Calculated properties

compound & symmetry & case & functional & result \\
\hline
CuInCl$_4$ & #10 & - & PBE+D3(BJ) & volume 23 Å³/atom \\
ZrHfO$_4$ & #30 & - & PBE+U+D3(BJ)-ATM & calculated band gap 4.5 eV \\
GaAlNP & #25 & - & PET-OMat-S (machine-learned potential) & formation energy -0.5 eV/atom \\
Ti$_3$GeO$_8$ & #156 & (11$\bar{2}$0) biaxial strain, ε$_∥$ = +2%, ε$_⊥$ = 0 & PBEsol & electron effective mass 1.37 m_e \\